Y2Pd3Ge5 in No. 72 by r2SCAN → ΔHf -0.71 eV/atom